DFT results

PBEsol run on InScN₂ (space group R-3m), O_{N}, substituted fraction x = 1/14 finished: computed largest eigenvalue gap in the neighborhood of the Fermi level = 1.957 eV, computed ε(lowest unoccupied) − ε(highest occupied) = 0.000 eV
r2SCAN run on AlGaIn₄N₆ (space group P3m1) finished: computed largest eigenvalue gap in the neighborhood of the Fermi level = 0.542 eV, computed ε(lowest unoccupied) − ε(highest occupied) = 0.542 eV